When B$_4$ReZr (Cmmm, orthorhombic) is calculated with r²SCAN, the ΔE$_f$ is -0.60 eV per atom.

When MnZr3N5 (C2/m) is calculated with r²SCAN, the ΔE$_f$ is -1.50 eV per atom.